Simulation summary

[DD-r2SCANH with spin-orbit coupling] orthorhombic CsPbCl3 (Pnma): DD-r²SCANH direct–fundamental gap difference E_g,dir − E_g = 0.00 eV